Computed values

HSE run on Sc2Te2S2O13 in P-1, #2 finished: calculated band gap = 5.17 eV